Computed values

compound  symmetry  case  functional  remark  result
Au5Zn2Al2  C2/m  (010) surface, 6.5 Å film  HSE06  -  calculated band gap 0.00 eV
cubic Nb6MnRh  Pm-3  neutral Mn on the Nb site, 32-atom supercell  r2SCAN  -  mean outward shift of the defect site's first shell of neighbours -0.020 Å; largest shift of a host atom 0.044 Å
hexagonal Ca3MnGa3Ge2  P-62m  (10-10) face, thickness t = 18.1 Å  r2SCAN  -  mean distance to the nearest neighbour 2.797 Å; distance between the film's outermost nuclei 17.32 Å; shortest distance between two atoms 2.653 Å
monoclinic Ag8Zn2Ga  C2/m  (001) face, thickness t = 12.2 Å  r2SCAN  -  density of states within about 0.2 eV of the Fermi level 0.343 states/eV per atom
monoclinic SrCa2Pt8Pd  C2/m  -  GAM  -  density of states within about 0.4 eV of the Fermi level 0.628 states/eV per atom
NpI3  P63/m  (0001) surface, 9.1 Å film  HSE06  not the ground state  ionization energy 6.51 eV
Mg2HfPt3  P-3m1  (10-10) surface, 3.9 Å film  mBEEF  doubtful  density of states within about 0.2 eV of the Fermi level 0.240 states/eV per atom
hexagonal Zr3PtPd2Al3  P-62m  -  PET-OMat-S (machine-learned potential)  doubtful: it relaxed to a cell whose proportions differ from the given one's by over 8%  lowest optical phonon at the zone centre (negative if imaginary) 94.90 cm⁻¹
trigonal CaPb2Te3  P-3m1  -  PBEsol  -  elastic Debye temperature 192.9 K
Ba2Ge6Te7Se  Cm  -  PET-OMat-S (machine-learned potential)  -  shear modulus (Hill average) 9.83 GPa; Young's modulus (Hill average) 25.56 GPa; highest zone-centre vibration of the computed cell 181.2 cm⁻¹; Poisson's ratio (Hill average) 0.300; longitudinal speed of sound in a polycrystal 2.535 km/s; transverse speed of sound in a polycrystal 1.355 km/s
GdInO3  Pnma  (100) surface, 8.8 Å film  r2SCAN  -  surface energy 1.35 J/m²
AgBSe2  -  neutral vacancy on the Se sublattice (4-fold site) in a sheet, 32-atom supercell  r2SCAN  doubtful  electron affinity 4.26 eV
orthorhombic Cd2HgTe3  Cmc21  (110) face, thickness t = 13.8 Å  HSE12s  -  electron affinity 3.96 eV
Ti2Ni  Fd-3m  -  MS1  -  density of states within about 0.4 eV of the Fermi level 1.177 states/eV per atom
orthorhombic ordered Mg0.25Zn0.75Se0.125S0.375Te0.5  Fmm2  -  PBEsol  -  energy of mixing from MgZn3Se2Te2 and MgZn3S2Te2 in the Pmm2 structure 4.970 meV/atom
hexagonal WRuB4  P-6m2  -  r2SCAN  -  density of states within about 0.2 eV of the Fermi level 0.311 states/eV per atom